{"formula": "Sn3Si2", "sg": "Imm2", "xc": "SCAN", "energy of formation [eV per atom]": 0.18}
{"formula": "orthorhombic W2N (ditungsten nitride)", "sg": "No. 58", "observed": "W2N (Fm-3m): formation enthalpy -0.246 eV/atom (298 K)", "xc": "DFT-HSE06", "remark": "doubtful: it includes the strain energy of another functional's geometry", "energy of formation [eV per atom]": 0.00}
{"formula": "tetragonal AlBN2", "sg": "No. 115", "xc": "PET-MAD-S 1.6 (machine-learned potential)", "energy of formation [eV per atom]": -1.15}
{"formula": "trigonal TaTiMoS6", "sg": "No. 156", "xc": "rVV10", "energy of formation [eV per atom]": -1.13}
{"formula": "tetragonal Ti2Ge", "sg": "No. 129", "xc": "rVV10", "remark": "doubtful: it includes the strain energy of another functional's geometry", "energy of formation [eV per atom]": -0.51}
{"formula": "trigonal InAl2P2As", "sg": "No. 156", "xc": "DFT-PBEsol", "energy of formation [eV per atom]": -0.40}
{"formula": "monoclinic Cd3Ga3Sb3SeS2", "sg": "No. 8", "xc": "r2SCAN+rVV10+SOC", "energy of formation [eV per atom]": -0.49}
{"formula": "AgCl3", "sg": "R-3m", "xc": "BEEF-vdW", "energy of formation [eV per atom]": -0.32}
{"formula": "rhombohedral MgPb2Sn2Se5", "sg": "No. 160", "xc": "vdW-DF", "energy of formation [eV per atom]": -0.74}
{"formula": "CdIn2S4", "sg": "I4/m", "xc": "PET-OMat-S (machine-learned potential)", "energy of formation [eV per atom]": -0.52}
{"formula": "cubic LaCd2", "sg": "No. 227", "xc": "OFR2", "energy of formation [eV per atom]": -0.37}
{"formula": "monoclinic Al3GaN2PAs", "sg": "No. 8", "xc": "DFT-HSE06", "energy of formation [eV per atom]": -0.60}